Calculated properties

compound & space group & system & functional & substitution energy [eV] \\
\hline
TaNb3Mo4 & Pmmm & Pb substituting for Mo (next to 4 Nb and 4 Ta), 1 in 16 & r2SCAN meta-GGA & 1.61 \\
Nb$_{3}$S$_{4}$ & #176 & point defect Sn$_{Nb}$, 1 out of 12 & DFT (PBEsol) & 3.64 \\